At the r2SCAN on r2SCAN+rVV10 geometries level, a substrate-free TiO$_2$ film (tetragonal rutile, P42/mnm) with (100) orientation and 6 layers of cations (bare) (remark: not checked against measurements; these methods wrongly put other TiO2 phases below rutile) shows a total energy minus that of the bulk rutile (P42/mnm) phase of 258.9 meV per cation.